Simulation summary

crystal, case, method, remark, Bader effective charge of He [e], approximate partial volume of He [Å3], greatest distance moved by a host atom (one of the nitrogen atoms) [Å]
one additional He atom incorporated in an amorphous W2N matrix, "in one cell, at the highest saddle of the easiest endless path, with nearby atoms W 1.74, N 1.86, N 1.98 Å away", r²SCAN, a learned potential made the glass, -0.09, 10.7, 0.50